Computed values

HSE06 run on CuAu-I ordered InGaAs2 in P-4m2, tetragonal, S_As-S_As, ordered alloy structure (remark: shallow levels aren't counted) finished: sole stable charge state q = 2 e
r²SCAN run on Th3In5 in Cmcm, orthorhombic, (110) surface plane, top layer In, then Th finished: electron work function = 3.84 eV